Rb4MgAs2 (space group R-3m, No. 166)
functional: r²SCAN+rVV10
nearest neighbours (Mg–As): 2.46 Å
nearest neighbours (Rb–As): 3.44 Å

AgPd2Te3 (space group P-3m1, No. 164)
functional: r2SCAN meta-GGA
nearest neighbours (Pd–Te): 2.61 Å
nearest neighbours (Ag–Pd): 2.88 Å

BaSr2Pt (space group Cc, No. 9)
functional: r2SCAN meta-GGA
nearest neighbours (Sr–Pt): 3.03 Å
nearest neighbours (Ba–Pt): 3.11 Å

K2Co(NO2)2Cl2 (space group P-1, No. 2)
functional: r²SCAN+U
nearest neighbours (N–O): 1.24 Å
nearest neighbours (Co–O): 2.12 Å
nearest neighbours (Co–Cl): 2.41 Å
nearest neighbours (K–O): 2.71 Å

ZrZn7 (space group P4/mmm, No. 123)
functional: r2SCAN meta-GGA
nearest neighbours (Zn–Zn): 2.64 Å
nearest neighbours (Zr–Zn): 2.79 Å

Cs4Zn2PbGe (space group Amm2, No. 38)
functional: r2SCAN meta-GGA
nearest neighbours (Zn–Ge): 2.39 Å
nearest neighbours (Zn–Pb): 2.66 Å
nearest neighbours (Cs–Zn): 3.76 Å
nearest neighbours (Cs–Ge): 3.90 Å

TaPd12In3 (space group P4/mmm, No. 123)
functional: r2SCAN meta-GGA
nearest neighbours (Pd–Pd): 2.74 Å
nearest neighbours (Ta–Pd): 2.74 Å
nearest neighbours (Pd–In): 2.80 Å

Ba2Au3InGa4 (space group P-4m2, No. 115)
functional: r2SCAN meta-GGA
nearest neighbours (Au–Ga): 2.65 Å
nearest neighbours (In–Ga): 2.77 Å
nearest neighbours (Ba–Ga): 3.49 Å

EuAsO2Cl (space group P21/m, No. 11)
functional: r2SCAN meta-GGA
nearest neighbours (As–O): 1.75 Å
nearest neighbours (Eu–O): 2.47 Å
nearest neighbours (Eu–Cl): 2.88 Å

Cs2HgBiH (space group P21/m, No. 11)
functional: r²SCAN+rVV10
nearest neighbours (Hg–H): 1.86 Å
nearest neighbours (Hg–Bi): 2.88 Å
nearest neighbours (Cs–H): 3.17 Å

CuPdP2O7 (space group C2/c, No. 15)
functional: r²SCAN+U
nearest neighbours (P–O): 1.50 Å
nearest neighbours (Cu–O): 1.89 Å
nearest neighbours (Pd–O): 2.01 Å

Bi2CdPtO6 (space group R3, No. 146)
functional: r2SCAN meta-GGA
nearest neighbours (Pt–O): 2.00 Å
nearest neighbours (Cd–O): 2.19 Å
nearest neighbours (Bi–O): 2.32 Å